Simulation summary

We ran MACE-MPA-0+D3(BJ) (machine-learned potential) on HfGeO4 (Pmn21) (remark: without LO-TO splitting) and found that its top zone-centre optical mode is 777 1/cm. When β-elemental tin is calculated with vdW-DF-cx, the density of electronic states g(E) within roughly 0.2 eV on either side of the Fermi level is 0.482 states/eV per atom and the ⟨vF⟩ is 12.75 10⁵ m/s. When ordered In0.5Ga0.5S (P-6m2, #187) is calculated with SevenNet-l3i5+D3(BJ) (machine-learned potential), the mean atomic volume is 24.1 A^3/atom. When ordered Sn0.5Ge0.5O (Cmc21, #36) is calculated with DFT (LDA), the mean atomic volume is 15.2 A^3/atom.